DFT results

Q: What does hybrid DFT (HSE06) give for Ni5Pt4 [C2/m, #12]?
A: The calculated band gap Eg is 0.00 eV.